Calculations on CuHg₂Ga [I4/mcm, #140] with r2SCAN meta-GGA yield a net magnetic moment μ of 0.0 μ_B/atom. With r2SCAN meta-GGA, we obtain for Zr₂MnIr₅B₂(110) [P4/mbm, #127] a WF of 4.0 eV.